Computed values

Crystal, Case, Functional, Remark, Result
"silanol-terminated SiO2 (α-cristobalite, (101) face) with 4.9 single ≡Si–OH sites per nm²", "O atom (in C3MnO3; bonded to C; one of 3 alike) of the adsorbed product of the step O-H* + Mn(MeCp)(CO)3 → O-Mn(CO)3* + MeCpH, adsorbed at a surface density of 0.61 × 10¹⁴ per cm²", HSE06 ΔSCF on r²SCAN+rVV10 geometries, "its lab check passed, but had no case like this; the product may have lower forms", binding energy Eb of the oxygen 1s level with respect to the vacuum level of the surface without adsorbates (calibrated to one measured line) 539.20 eV; O 1s chemical shift referenced to the substrate's own O 1s line 1.25 eV
a-HfO2 (6.7 OH/nm²), "surface O atom (bonded to Hf, and to C of the adsorbate; accepting an H bond from O; 1.4 Å below the adsorbate-free surface's top heavy atom) beside reacted CF2 (turned into CHF2 (with H from the slab, on Hf and O)), adsorbed at a surface density of 0.84 × 10¹⁴ per cm²", r²SCAN ΔSCF on r²SCAN+rVV10 geometries, "its lab check passed, but had no case like this; one small patch, and a learned potential made the glass; other products may be lower", "binding energy Eb of the oxygen 1s level with respect to the vacuum level of the surface without adsorbates (calibrated to one measured line) 536.47 eV; O 1s chemical shift referenced to the substrate's own O 1s line 2.12 eV; O 1s core-level shift excluding final-state screening, relative to the same line of the substrate 0.78 eV; O 1s final-state shift vs. the substrate line 1.34 eV"